DFT results

| formula | symmetry | case | theory | remark | result |
|---|---|---|---|---|---|
| monoclinic HfO2 | P21/c | vacancy of Hf next to a vacancy of O, on the O site with 3 Hf neighbours at a mean 2.08 Å, net spin 2 μB at charge +2 and 1 μB at charge +1 | HSE06 + one-dimensional multiphonon theory | the host also self-traps holes; from an extrapolated curve; such values missed their lab check badly, and real capture can be far faster | direct non-radiative multiphonon capture cross-section for holes at room temperature, defect initially in charge state +1 3e-18 cm²; direct non-radiative multiphonon capture cross-section for holes at 150 K, defect initially in charge state +1 2e-19 cm²; direct non-radiative multiphonon capture cross-section for holes at 450 K, defect initially in charge state +1 1.1e-17 cm²; direct multiphonon rate coefficient for hole capture at room temperature into the defect with initial charge q = +1 2e-11 cm³/s; E_a(σ_p) near 300 K, q = +1 before capture 0.09 eV |
| α-aluminium oxide | - | point defect Re_Al, net spin 2 μB at charge 0 and 1 μB at charge -1 | HSE06 + one-dimensional multiphonon theory | other routes probably dominate; such values missed their lab check badly, and real capture can be far faster | direct non-radiative multiphonon capture cross-section for electrons at room temperature, defect initially in charge state 0 1e-20 cm²; direct non-radiative multiphonon capture cross-section for electrons at 150 K, defect initially in charge state 0 9.8e-21 cm²; direct non-radiative multiphonon capture cross-section for electrons at 450 K, defect initially in charge state 0 1.5e-20 cm²; electron trapping coefficient at room temperature via direct multiphonon emission, trap charge state 0 prior to capture 1.9e-13 cm³/s; thermal activation energy of σ_n near 300 K, electron capture at q = 0 0.02 eV |
| wurtzite GaN | P63mc | F on N's site next to Sc on Ga's site, net spin 1 μB at charge +1 and 0 μB at charge 0 | HSE06 + one-dimensional multiphonon theory | one charge is never the lowest (negative U); it has rearranged away from the named sites; near or past the s-wave limit, so it only shows fast capture; such values missed their lab check badly, and real capture can be far faster | direct non-radiative multiphonon capture cross-section for electrons at room temperature, defect initially in charge state +1 1.4e-12 cm²; direct non-radiative multiphonon capture cross-section for electrons at 150 K, defect initially in charge state +1 3.1e-12 cm²; direct non-radiative multiphonon capture cross-section for electrons at 450 K, defect initially in charge state +1 8.7e-13 cm²; electron trapping coefficient at room temperature via direct multiphonon emission, trap charge state +1 prior to capture 3.7e-05 cm³/s; thermal activation energy of σ_n near 300 K, electron capture at q = +1 -0.03 eV |
| zinc-blende GaAs | F-43m | W on Ga's site, net spin 2 μB at charge +1 and 1 μB at charge 0 | r2SCAN + one-dimensional multiphonon theory with HSE06 coupling | the spin is unsure; from an extrapolated curve; other routes probably dominate; such values missed their lab check badly, and real capture can be far faster | direct non-radiative multiphonon capture cross-section for electrons at room temperature, defect initially in charge state +1 1.4e-19 cm² |